First-principles data

[r2SCAN on r2SCAN+rVV10 geometries] clean Ru(0001), surface Ru atom (bonded to 9 Ru, and to 2 C and Ru of the adsorbate; level with the adsorbate-free surface's top heavy atom) beside the adsorbed product of the step Ru(dmbd)(CO)3 → Ru(dmbd)(CO)2* + CO* (dmbd = 2,3-dimethylbutadiene), surface coverage 0.99 nm⁻² (remark: the product may have lower forms): ground-state Bader charge of Ru = 0.11 e, final-state Bader charge of Ru, including the core-hole charge = -0.20 e
[RPBE//rev-vdW-DF2] AlHCl* → AlCl* + H* on the Al-terminated θ-CuAl2(001) surface (remark: this method puts whole depositions too far uphill): reaction energy at infinite separation of the adsorbed species = 0.44 eV
[LAK on r2SCAN geometries] amorphous Ga-Zn-O with Ga:Zn = 5:1, O atom (bonded to 2 Ga and 1 Zn; 2.08 Å from the defect) at interstitial H (charge +1; as a hydroxyl; nearest metals Ga at 2.5 Å, Ga at 2.5 Å, Zn at 2.6 Å, Zn at 2.9 Å and Ga at 3.1 Å) (remark: such values missed their lab check; a learned potential made the glass): oxygen-17 quadrupolar coupling C_Q = 4.94 MHz
[ωB97M-V//ωB97X-D3(BJ)] cleavage of the RuH3–H bond in gas-phase RuH4 (remark: not checked against measurements): dissociation energy at 0 K = 2.86 eV
[r2SCAN] ZnSe (F-43m, cubic), (111) ISF, 2% biaxial tensile strain in the plane (remark: not checked against measurements): planar fault energy = 23.8 mJ/m²
[r2SCAN with HSE06 band edges] CuAu-ordered Ga0.5Al0.5As (P-4m2, tetragonal), Mn incorporated on the Ga sublattice (Mn_{Ga}), ordered phase of the alloy (remark: a further charge may be stable; this method missed its lab check): most positive stable charge = 0.00 e, q_min (lowest stable charge state) = -1 e
[HSE06 on r2SCAN geometries] amorphous In-Ga-O with In:Ga = 3:1, O atom (bonded to 2 In and 1 Ga; 3.28 Å from the defect) at an O vacancy (charge +2; the missing O was bonded to 1 In and 2 Ga; nearest metals Ga at 2.1 Å, In at 2.3 Å, Ga at 2.8 Å, In at 3.4 Å and Ga at 3.4 Å) (remark: such values missed their lab check; a learned potential made the glass; includes a lasting rearrangement of the glass): oxygen-17 quadrupolar coupling C_Q = 6.05 MHz
[PBEsol] cubic BAs, Fe incorporated on the B sublattice (Fe_{B}), in the q = +1 charge state (remark: from a small supercell, whose images affect the defect strongly): diagonal element of the isotropic on-site force-constant matrix of Fe = 20.8 eV/Å²
[transition-state theory on rev-vdW-DF2//r2SCAN+rVV10] a-TiO2 (4.1 OH nm⁻²) with adsorbed Mo(CO)5 formed from Mo(CO)6 by release of CO, reaction Mo(CO)5* + H2 → Mo(CO)4(H2)* + CO, supercell area 1.46 nm², p_gas = 10 Pa (remark: not checked against measurements; one patch of a glass that a learned potential made; the ligand could probably leave far faster unaided): log10 of the first-order rate constant for reaction of the adsorbed species, in s⁻¹, at 250 °C = 2.6
[HSE06-D3(BJ)//r2SCAN+rVV10 with a CCSD(T) cluster correction] (110)-oriented silicon in which every top surface atom carries one H atom, etch step (*Si)(*SiH)2SiBr + HF(g) → (*Si)(*SiH)SiBrF + *SiH2 (HF breaking the Si-Si chain bond), 1.25 nm² surface cell (remark: not checked against measurements): reactant adsorption energy (negative if bound) = -0.18 eV, ΔE (separated reactants → product) = 0.42 eV
[r2SCAN-D4//ωB97X-D3(BJ)] gaseous Ir(CNMe), name: (methyl isocyanide)iridium (remark: not checked against measurements): IP_vert = 7.44 eV, adiabatic ionisation potential (AIP) = 7.47 eV
[ωB97M-V/SMD//B3LYP-D4 with no outer waters] C7H5NO4 dissolved in water, singlet, protonated at carboxyl O ×2; ligand, in any protonation state: dipicolinate: highest occupied MO energy = -10.201 eV, LUMO eigenvalue (state may have diffuse character) = -0.025 eV, ΔE_solv (continuum model) = -55.7 kJ/mol, dipole moment = 5.07 D
[harmonic transition-state theory on r2SCAN+rVV10//rev-vdW-DF2] reaction Ti(C6H6)2* → Ti(cyclo[CCHCHCHCHCH])(C6H6)* + H* on Si-terminated C54-TiSi2(111) (remark: the same calculation in rev-vdW-DF2 missed its lab check on barriers): log10 of the rate constant of the forward reaction in s⁻¹ at 200 °C = 7.5, log10 of the rate constant of the forward reaction in s⁻¹ at 300 °C = 8.3, log10 of the rate constant of the forward reaction in s⁻¹ at 400 °C = 9.0, common logarithm of the rate constant of the back reaction in s⁻¹ per site, at 300 °C and unit coverages = 3.4, log10 of the reaction probability per incident gas molecule at 300 °C = -0.1
[r2SCAN] amorphous In-Ga-Zn oxide (In:Ga:Zn = 2:1:1), Zn atom (bonded to 4 O; 3.98 Å from the defect) at interstitial H (charge -1; as H on metal; nearest metals Ga at 1.7 Å, Ga at 1.7 Å, Ga at 2.8 Å, Ga at 3.1 Å and Zn at 3.3 Å) (remark: not checked against measurements; a learned potential made the glass; usually not the lowest form at this charge; without the cell's charged background, about 0.2 eV higher per unit of positive charge; with the core hole its sign may differ): initial-state Zn 1s core-level shift (CLS) from the mean Zn binding energy in the defect-free film = -0.20 eV, initial-state zinc 1s core-electron binding energy minus that of the same atom without the defect = 0.03 eV
[ωB97M-V//r2SCAN+rVV10] Si(001)-(2×1):H surface, apart from the reacting sites, reaction GeH4(g) → GeH3* + H* (dissociative adsorption; GeH3 goes to the Ge atom and H to the Si atom) at the two atoms of one dimer (bare Si and bare Ge), 2.36 nm² surface cell (remark: r2SCAN+rVV10 missed its lab check on barriers): activation energy from the adsorbed state = 0.51 eV, apparent barrier referenced to separated reactants = 0.07 eV, backward reaction barrier = 2.45 eV
[transition-state theory on r2SCAN-D4//PBE0-D3(BJ)] gas-phase reaction Ba(OEt)2 → Ba(OH)(OEt) + C2H4 (remark: not checked against measurements): log10(k∞/s⁻¹) at 200 °C = -13.6, log10(k∞/s⁻¹) at 300 °C = -8.8, log10(k∞/s⁻¹) at 400 °C = -5.5
[transition-state theory on PBE0-D3(BJ)] gas-phase reaction GeCl4 + H2O → GeCl3(OH) + HCl (remark: not checked against measurements; the barrier from the reactants' complex may be much higher): log10 of the rate per molecule in s⁻¹ at a co-reactant partial pressure of 100 Pa and 200 °C = -6.5, log10 of the rate per molecule in s⁻¹ at a co-reactant partial pressure of 100 Pa and 300 °C = -4.8, log10 of the rate per molecule in s⁻¹ at a co-reactant partial pressure of 100 Pa and 400 °C = -3.6
[r2SCAN+rVV10] free-OH-terminated a-SiO2 with 0.7 HF/nm² adsorbed (rearranged structure), 1.45 nm² surface cell (remark: a rebuilt layer, which a real surface needn't reach; from a provisional projection; one patch of a glass that a learned potential made): initial mean ICOHP of intact O–Si backbonds, surface O later bonded to 1 added H = -8.16 eV, bond-averaged ICOHP for intact back bonds from surface O with 1 added H to neighboring Si, after modification = -8.84 eV
[r2SCAN-D4//ωB97X-D3(BJ)] gaseous Fe(allyl)2, name: bis(allyl)iron (remark: not checked against measurements): IP_vert = 7.20 eV, adiabatic ionization energy (rearranged cation) = 6.78 eV
[r2SCAN] amorphous In-Ga-Zn oxide (In:Ga:Zn = 1:3:2), O atom (bonded to 3 Ga at 1.86 to 2.04 Å), defect-free, quenched sample 7 (remark: such values missed their lab check; a learned potential made the glass): oxygen-17 quadrupolar coupling C_Q = 6.32 MHz, η (EFG) = 0.59
[PBEsol] nickel grain-boundary diffusion along the CSL Σ5 (310)[001] symmetric tilt boundary in face-centred cubic aluminum (remark: the same calculation in r2SCAN missed its lab check): energy of substitutional Ni relative to the lowest-energy Ni configuration there = 0.46 eV, energy of substitutional Ni paired with an Al-site vacancy, relative to the lowest-energy Ni state there = 0.72 eV, relative energy of the Ni interstitial or interstitialcy, referenced to the most stable Ni state there = 0.00 eV
[r2SCAN-D4//ωB97X-D3(BJ)] the gas-phase dissociation C2H3F → C2H3 + F, parent molecule: fluoroethylene (remark: not checked against measurements): dissociation energy at 0 K = 5.18 eV
[HSE06 on r2SCAN+rVV10 geometries] gadolinium-doped wurtzite AlN (16.7% of cation sites), (0001) film, +1% biaxial strain, one Al40Gd8N48 SQS, lowest-barrier unconstrained switching path found, 48 f.u. (remark: 4f levels left out): theoretical Eg (at the transition state) = 3.98 eV
[PBEsol ΔSCF on r2SCAN+rVV10 geometries] gaseous N,N-dimethylpropylamine (NMe2Pr), C atom (bonded to 3 H and N; one of 2 alike), single molecule in vacuum: C 1s BE (vs. E_vac, one-point calibration to experiment) = 291.14 eV, EB(C 1s) − EB(C 1s of C bonded to 4 H in gas-phase CH4) = 0.30 eV